- F6Mn2Pb (space group P-31m), spin-unpolarized: PBEsol energy difference ΔE with respect to the ferromagnetically initialised state 2440 meV per Mn atom
- AuMn5Pt4 (space group P4/mmm), AFM stacking of FM (110) layers: HSE06 (remark: doubtful: it includes the strain energy of another functional's geometry) energy difference ΔE with respect to the ferromagnetically initialised state -96.39 meV per Mn atom
- Mn3Si (space group Pm-3n), spin-unpolarized: r2SCAN (remark: doubtful: it includes the strain energy of another functional's geometry) energy difference ΔE with respect to the ferromagnetically initialised state 114.2 meV per Mn atom
- MnO6Y2Zn (space group C2/m), spin-unpolarized: PBEsol energy difference ΔE with respect to the ferromagnetically initialised state 1546 meV per Mn atom
- AlIn3Mn6Sn2Zr (space group P-6m2), AFM stacking of FM (0001) layers: MS-PBEl (remark: doubtful: it includes the strain energy of another functional's geometry) energy difference ΔE with respect to the ferromagnetically initialised state 20.70 meV per Mn atom
- Mn2Sn (space group P-62m), spin-unpolarized: vdW-DF-cx (remark: doubtful: it includes the strain energy of another functional's geometry) energy difference ΔE with respect to the ferromagnetically initialised state 341.9 meV per Mn atom
- Mn3Pt7 (space group C2/m), spin-unpolarized: BEEF-vdW (remark: doubtful: it includes the strain energy of another functional's geometry) energy difference ΔE with respect to the ferromagnetically initialised state 1252 meV per Mn atom
- Mn2Pd4InSn (space group R-3m), no spin: r2SCAN (remark: doubtful: it includes the strain energy of another functional's geometry) energy difference ΔE with respect to the ferromagnetically initialised state 3095 meV per Mn atom
- Al2B2Mn3 (space group Cmmm), AFM stacking of FM (001) layers: r2SCAN (remark: doubtful: the cells may be in different spin or electronic states, so their differences needn't come from the stated change) energy difference ΔE with respect to the ferromagnetically initialised state -44.95 meV per Mn atom
- GaInLa6Mn2S14 (space group P3), AFM stacking of FM (0001) layers: LDA (remark: doubtful: it includes the strain energy of another functional's geometry) energy difference ΔE with respect to the ferromagnetically initialised state -150.1 meV per Mn atom
- Mg2MnO6W (space group P21/c), AFM stacking of FM (001) layers: N12-SX (remark: doubtful: it includes the strain energy of another functional's geometry) energy difference ΔE with respect to the ferromagnetically initialised state -6.54 meV per Mn atom
- namansilite (MnNaO6Si2), AFM stacking of FM (001) layers: LAK (remark: doubtful: it includes the strain energy of another functional's geometry) energy difference ΔE with respect to the ferromagnetically initialised state 3.14 meV per Mn atom
- LaMnNSi (space group P4/nmm), AFM stacking of FM (001) layers: HSE12 (remark: doubtful: it includes the strain energy of another functional's geometry) energy difference ΔE with respect to the ferromagnetically initialised state -1.37 meV per Mn atom
- Mn2O6SnZn (space group R3), AFM stacking of FM (0001) layers: PBEsol+U (remark: doubtful: it includes the strain energy of another functional's geometry) energy difference ΔE with respect to the ferromagnetically initialised state 84.44 meV per Mn atom
- Mn3Se2Sn2 (space group R-3m), spin-unpolarized: WC (remark: doubtful: it includes the strain energy of another functional's geometry) energy difference ΔE with respect to the ferromagnetically initialised state 491.6 meV per Mn atom
- Ba2MnZn2As2O2 (space group I4/mmm), spins alternating (101) planes: r2SCAN (remark: doubtful: it includes the strain energy of another functional's geometry) energy difference ΔE with respect to the ferromagnetically initialised state 29.42 meV per Mn atom